Calculated properties

Compound & Space group & Case & Functional & Remark & Overall reaction energy per atom removed [eV] \\
\hline
(001)-oriented SnF4 surface & - & reaction Sn* + 4 F* + 2 pyridine(g) → Sn vacancy + SnF4(py)2(g) (py = pyridine) at a top Sn atom (originally bonded to 6 F), 1.65 nm² cell & HSE06-D3(BJ)//r2SCAN+rVV10 & not checked against measurements & 1.52 \\
MgCl2(s) & R-3m & etch reaction MgCl2(s) + CO(g) → MgCl2(CO)(g) & rev-vdW-DF2//r2SCAN+rVV10 & only r2SCAN+rVV10 has a lab check's verdict & 1.99 \\
F-covered amorphous Al2O3 (7.2 F atoms/nm²) & - & reaction Al* + 3 F* + SiH4(g) → Al vacancy + AlHF2(g) + SiH3F(g) at a top Al atom (originally bonded to 2 O and 2 F), 1.11 nm² cell & ωB97M-V//r2SCAN+rVV10 & r2SCAN+rVV10 missed its lab check on which materials etch; one patch of a glass that a learned potential made; the surface is metastable, as it has a lower form & 3.56 \\
AlF3(s) & R-3c & etch reaction AlF3(s) + HI(g) → AlF2I(g) + HF(g) & rev-vdW-DF2//r2SCAN+rVV10 & only r2SCAN+rVV10 has a lab check's verdict & 3.18 \\
LaF3(0001) & - & reaction La* + 3 F* + H2O(g) → La vacancy + LaF2(OH)(g) + HF(g) at a top La atom (originally bonded to 9 F), 1.33 nm² cell & HSE06-D3(BJ)//r2SCAN+rVV10 & r2SCAN+rVV10 missed its lab check on which materials etch & 6.55 \\
amorphous HfO2 with 6.7 F per nm² & - & reaction Hf* + 4 F* + 2 Hhfac(g) → Hf vacancy + HfF2(hfac)2(g) + 2 HF(g) at a top Hf atom (originally bonded to 5 F and 1 O), 1.19 nm² cell & ωB97M-V//r2SCAN+rVV10 & r2SCAN+rVV10 missed its lab check on which materials etch; one patch of a glass that a learned potential made; the surface is metastable, as it has a lower form & 3.85 \\
GaF3(s) & R-3c & etch reaction GaF3(s) + 2 HNMe2(g) → GaF(NMe2)2(g) + 2 HF(g) & r2SCAN+rVV10 & - & 3.70 \\
amorphous HfF4 & - & reaction Hf* + 4 F* + 2 Hacac(g) → Hf vacancy + HfF2(acac)2(g) + 2 HF(g) at a top Hf atom (originally bonded to 6 F), 1.39 nm² cell & RPBE//r2SCAN+rVV10 & r2SCAN+rVV10 missed its lab check on which materials etch; one site of one small amorphous model & 0.89 \\
NiCl2(10-14) & - & reaction Ni* + 2 Cl* + 2 CNCH3(g) → Ni vacancy + NiCl2(CNCH3)2(g) at a top Ni atom (originally bonded to 5 Cl), 1.44 nm² cell & r2SCAN+rVV10 & not checked against measurements; another spin state is close in energy & 0.59 \\
(100)-oriented HfF4 surface & - & reaction Hf* + 4 F* + 2 C2H6(g) → Hf vacancy + HfF2(C2H5)2(g) + 2 HF(g) at a top Hf atom (originally bonded to 6 F), 1.52 nm² cell & r2SCAN+rVV10 & this method missed its lab check on which materials etch & 8.50 \\
bulk CoCl2 & R-3m & etch reaction CoCl2(s) + pyridine(g) → CoCl2(py)(g) (py = pyridine) & ωB97M-V//r2SCAN+rVV10 & only r2SCAN+rVV10 has a lab check's verdict & 1.03 \\
(01-12)-oriented InF3 surface & - & reaction In* + 3 F* + 2 Si(CH3)3(OCH3)(g) → In vacancy + InF(OCH3)2(g) + 2 SiF(CH3)3(g) at a top In atom (originally bonded to 6 F), 1.17 nm² cell & ωB97M-V//r2SCAN+rVV10 & r2SCAN+rVV10 missed its lab check on which materials etch & 4.50 \\